Computed values

* bimolecular gas-phase abstraction step SiH₃ + ZrF₄ → SiH₃F + ZrF₃: ωB97X-D3(BJ) Hirshfeld charge of Zr in the first product 0.85 e, length of the newly formed Si–F bond in the second product 1.61 Å, Mayer bond order (MBO) of the newly formed Si–F bond in the second product 1.06, Hirshfeld charge of the silicon atom in the second product 0.43 e